First-principles data

Task: estimate the HSE06 result for cubic La₃BiO₆ (space group Ia-3).
Answer: calculated direct band gap 3.65 eV and calculated band gap with SOC 3.21 eV

Q: What does r2SCAN give for interstitial Cl in ilmenite-type LiNbO3 (space group R-3)?
A: The E_bind (single Cl interstitial) is -3.29 eV, the ΔV on adding one Cl atom is 32.8 Å^3 and the total magnetic moment of the cell with one extra Cl atom relative to the pristine cell is 1 μ_B.